DFT results

Formula & Case & Method & Remark & Result \\
\hline
amorphous HfO2 with 6.7 OH per nm² & reaction [C4H7O2]* + HfCp(NMe2)3 → NMe2* + [C4H7O2]Hf(C5H5)(NMe2)2* (HfCp(NMe2)3 = (cyclopentadienyl)tris(dimethylamido)hafnium) at a full inhibitor layer of butanoic acid (bound by nPrCOOH + OH* → C4H7O2* + H2O; 5.0 per nm²), 1.19 nm² cell & HSE06-D3(BJ)//r2SCAN+rVV10 & not checked against measurements; from a constrained structure, not a true saddle; one patch of a glass that a learned potential made & transition-state energy (relative to the separated reactants) 3.54 eV; activation barrier (from the adsorbed state) 4.32 eV \\
amorphous SiO$_{2}$ surface with an OH density of 4.1 nm⁻² & reaction O-H* + CoCp2 → O-Co(C5H5)* + CpH (CoCp2 = bis(cyclopentadienyl)cobalt) at a full inhibitor layer of bis(dimethylamino)dimethylsilane (bound by SiMe2(NMe2)2 + H* → SiC4H12N* + C2H7N; 2.1 per nm²), less one molecule per cell,, 1.45 nm² cell & r2SCAN+rVV10 & not checked against measurements; from a constrained structure, not a true saddle; one patch of a glass that a learned potential made; the reference layer relaxed to a lower form; the slab has a lower form & transition-state energy (relative to the separated reactants) 0.78 eV; activation barrier (from the adsorbed state) 1.44 eV; shift of the transition-state energy by the inhibitor (inhibited less uninhibited surface, each at its best site) 0.76 eV \\